First-principles data

crystal  system  functional  remark  result
thermally activated ALD of Mo on molybdenum (110) with a MoO2(2,4-pentanedionate)2 half-cycle followed by the NH3 half-cycle  doses: 10 Pa for 2 s then 100 Pa for 10 s, with 5 s purges, acac: acetylacetonate  a mean-field microkinetic model on RPBE//rev-vdW-DF2 (worse than guessing on published processes)  this model missed its lab check; the model has no sink for the precursor's carbon, so any that stays limits growth; no growth of Mo, with solid Mo2C favoured; that may be false, as this functional puts deposition too far uphill  net GPC (Mo, 300 °C) 0.00 atoms/nm²; net GPC (Mo, 400 °C) 0.00 atoms/nm²
thermal ALD of MoSi2 on Si-terminated tetragonal MoSi2(112) from MoH2Cp2, then SiH3CH3  doses: 10 Pa for 2 s then 100 Pa for 10 s, with 5 s purges  a mean-field microkinetic model on RPBE//rev-vdW-DF2 (worse than guessing on published processes)  this model missed its lab check; growth from the precursor alone may be false; the model has no sink for the precursor's carbon, so any that stays limits growth; saturation is unsure, as dense layers rebuild the surface; no growth of MoSi2; that may be false, as this functional puts deposition too far uphill  net GPC (Mo, 100 °C) 0.00 atoms/nm²; net GPC (Si, 100 °C) 0.00 atoms/nm²; net GPC (Mo, 200 °C) 0.00 atoms/nm²; net GPC (Si, 200 °C) 0.00 atoms/nm²; net GPC (Mo, 400 °C) 0.00 atoms/nm²; net GPC (Si, 400 °C) 0.00 atoms/nm²
thermal ALD, film: Mo3Si, starting surface: Mo3Si(110), Si-terminated, pulse sequence: Mo(C6H6)2, SiH2Cl2  doses: 10 Pa for 2 s then 100 Pa for 10 s, with 5 s purges  a mean-field microkinetic model on RPBE//rev-vdW-DF2 (worse than guessing on published processes)  this model missed its lab check; the model has no sink for the precursor's carbon, so any that stays limits growth; no growth of Mo3Si; that may be false, as this functional puts deposition too far uphill  net GPC (Mo, 400 °C) 0.00 atoms/nm²; net GPC (Si, 400 °C) 0.00 atoms/nm²